Calculated properties

We ran rev-vdW-DF2 on SiCl3 [No. 148] (under +1.5% shear between [1-100] and [11-20]) (remark: doubtful) and found that its hole effective mass m_h* harmonically averaged over directions is 2.383 m₀.
We ran EAM (force field) on Co4Pd [No. 166] and found that its V/N is 12.1 A^3/atom.
When LaCoH5 [Immm] is calculated with DFT (PBEsol), the calculated band gap is 0.00 eV.
When Cs3MnO4 [No. 121] is calculated with rSCAN, the net spin moment is 0.25 μ_B/atom.